Calculated properties

Within SevenNet-0 (machine-learned potential), the neutral V_P defect in BPTa₂ (P6₃/mmc) (32-atom simulation cell, with respect to the elemental phases) is found to have a formation energy of 2.35 eV. Within BEEF-vdW, a neutral Mo-on-Se antisite (next to 2 Mo and 1 W) in a sheet of WMoVSe6 (27-atom cell, from the pure elements) (remark: doubtful: it includes the strain energy of another functional's geometry) is found to have a formation energy of 3.76 eV. The neutral Oᵢ defect in HfO₈Sn₃ (Cm) (36-atom simulation cell, with respect to the elemental phases) was studied in HSE06, where its formation energy equals 1.59 eV. A neutral Si vacancy (site 1 of 13) in Sn3Si13 (R3m) (48-atom cell, Si-rich) was studied in SevenNet-0 (machine-learned potential), where its formation energy equals 0.22 eV.